DFT results

Calculations on VCoSi (F-43m, No. 216) (biaxial ε∥ = +2%, (001) plane) with r2SCAN meta-GGA (remark: doubtful) yield a static dielectric constant κ of 41.